ScRhSi3 (space group Cmmm) was studied in r²SCAN, where its EFG Vzz (Sc) equals 1.80 ×10²¹ V/m², its quadrupole asymmetry parameter for scandium equals 0.18, its absolute value of eQV_zz/h at the scandium nucleus equals 9.56 MHz, its position of the highest-frequency peak in the scandium NQR spectrum equals 2.04 MHz, its EFG Vzz (Rh) equals -6.05 ×10²¹ V/m² and its quadrupole asymmetry parameter for rhodium equals 0.28. Within r²SCAN, Pd7AuP2 (space group I4/mmm) is found to have an unscreened intraband plasma energy of 4.50 eV, a lowest of the three principal unscreened plasma energies of 4.34 eV, a localized surface plasmon resonance quality factor −ε1/ε2 at 633 nm of 0.29, a solar absorptance of an opaque sample of 39 %, a visible transmittance T_vis at a film thickness of 10 nm of 32 % and a hyperbolic bandwidth of 0.00 eV. intermetallic HoCoSn (space group Pnma, #62) was studied in r²SCAN, where its EFG Vzz (Co) equals 3.93 ×10²¹ V/m², its quadrupole asymmetry parameter for cobalt equals 0.36, its absolute value of eQV_zz/h at the cobalt nucleus equals 39.9 MHz, its position of the highest-frequency peak in the cobalt NQR spectrum equals 8.44 MHz, its EFG Vzz (Sn) equals 5.53 ×10²¹ V/m² and its quadrupole asymmetry parameter for tin equals 0.57. Within r²SCAN, Au₅Ge₂Sb₂ (space group C2/m, #12) is found to have an ε′(633 nm) of -5.4 and an imaginary part of the dielectric function at 633 nm of 22. Within r²SCAN, the lanthanum nickel germanide La₃Ni₃Ge (space group C2/m, #12) is found to have a Bader volume averaged over La sites of 24.2 Å³, a Bader volume averaged over Ni sites of 20.2 Å³ and a Bader volume averaged over Ge sites of 19.9 Å³. Ti10Ge3Si3 (space group P-62m) was studied in r²SCAN, where its CIELAB lightness L* equals 78, its CIELAB a* (+ red, − green) equals 1, its CIELAB b* equals 7 and its C* value in CIELAB color space equals 7. Within r²SCAN, intermetallic Cu₂Zn₇ (space group P-31m, #162) is found to have an electron occupation of the 3d subshell per copper atom of 9.8, a mean energy of the filled copper 3d states measured from the Fermi level of -3.57 eV, an electron occupation of the 3d subshell per zinc atom of 10 and a mean energy of the filled zinc 3d states measured from the Fermi level of -8.14 eV. Within r²SCAN, the potassium copper phosphide KCu₆P₂ (space group P4/mmm, #123) is found to have a ħω_p of 4.61 eV, a vF,rms of 6.22 ×10⁵ m/s, a λ × ρ0 of 15.7 ×10⁻¹⁶ Ω m², an ωp,min of 1.27 eV, a largest principal plasma frequency of 5.58 eV and a ρ0λ along the best axis of 10.8 ×10⁻¹⁶ Ω m². Within r²SCAN, the niobium telluride Nb₅Te₄ (space group I4/m, #87) is found to have an average Bader charge of Nb of 0.73 e and an average Bader charge of Te of -0.91 e. BaYCuSeS₂ (space group Cmcm, #63) was studied in r²SCAN shifted to the HSE06 gap, where its calculated absorption threshold measured from the band-gap energy equals 0.68 eV, its direct absorption onset at α = 10 μm⁻¹ equals 3.88 eV, its direct optical absorption coefficient α at λ = 589 nm equals 0.00 per μm and its ideal solar conversion efficiency of a 0.5 micron thick PV cell without phonon-assisted absorption equals 7.5 %. the zirconium tantalum gallium carbide Zr₄Ta₂Ga₃C₃ (space group C2/c, #15) was studied in r²SCAN, where its average Bader charge of Zr equals 1.64 e, its average Bader charge of Ta equals 1.33 e, its average Bader charge of Ga equals -0.97 e and its average Bader charge of C equals -2.11 e. intermetallic ScTiPt₂ (space group Pmma, #51) was studied in r²SCAN, where its absolute local spin moment on Ti including SOC equals 0.31 μB. intermetallic HgBi₂ (space group I4/mmm, #139) was studied in r²SCAN+rVV10, where its orbital-resolved DOS at EF for Hg 5d (eV⁻¹ per Hg atom) equals 0.012, its orbital-resolved DOS at EF for Bi 6s (eV⁻¹ per Bi atom) equals 0.026 and its orbital-resolved DOS at EF for Bi 6p (eV⁻¹ per Bi atom) equals 0.49. Within r²SCAN + SOC, Al2Se2IBr (space group Cm) is found to have a valence-band spin splitting of 0.00 meV, a valence-band spin-splitting constant of 0.11 eV Å and a conduction-band spin splitting Δc of 1 meV. BaMo₂(P₂O₇)₂ (space group C2/c, #15) was studied in r²SCAN+U, where its electron effective mass along a direction 5° from [100] equals 3.3 m_e, its electron effective mass me* at 5° from the (001) normal equals 3.8 m_e and its electron effective mass along b equals 4.6 m_e. Within r²SCAN, Pd8ZnSb2 (space group Immm) is found to have a calculated band gap Eg of 0.0 eV. RaNiIO₆ (space group P312, #149) was studied in r²SCAN shifted to the HSE06 gap, where its refractive index extrapolated to infinite wavelength equals 1.99, its electronic part of the relative permittivity (εel) equals 3.97, its n at 589 nm equals 2.13, its birefringence in the long-wavelength limit equals 0.216, its birefringence at 589 nm equals 0.302 and its direct absorption onset at α = 1 μm⁻¹ equals 2.36 eV. Within r²SCAN shifted to the HSE06 gap, BaSr(CN₂)Cl₂ (space group Cm, #8) is found to have a refractive index extrapolated to infinite wavelength of 1.75, an electronic part of the relative permittivity (εel) of 3.07, a n at 589 nm of 1.78, a birefringence in the long-wavelength limit of 0.231, a birefringence at 589 nm of 0.253 and a reciprocal dispersive power of 38. intermetallic Ba₂Ga₂Sn₃ (space group C2/m, #12) was studied in r²SCAN, where its ρλ along the worst axis equals 83.5 ×10⁻¹⁶ Ω m². Within HSE, TlVSbCl6 (space group P312) is found to have a calculated direct band gap of 3.06 eV and a calculated band gap with SOC of 2.74 eV. intermetallic CuAu₆Ga₂ (space group C2/m, #12) was studied in r²SCAN, where its optical reflectivity R at 450 nm equals 62 %, its optical reflectivity R at 550 nm equals 71 %, its optical reflectivity R at 633 nm equals 75 % and its optical reflectivity R at 650 nm equals 76 %. Within r²SCAN+U, 1:2 ordered perovskite Sr₃NiTa₂O₉ is found to have an effective mass of electrons of 1.00 m_e. Within r²SCAN, intermetallic TmPdGa₂ (space group Cmcm, #63) is found to have an average Bader charge of Tm of 1.61 e, an average Bader charge of Pd of -1.18 e and an average Bader charge of Ga of -0.22 e. intermetallic Co₂RhIr₂ (space group P-3m1, #164) was studied in r²SCAN, where its ρλ along the worst axis equals 9.34 ×10⁻¹⁶ Ω m² and its current spin polarisation P equals 11 %.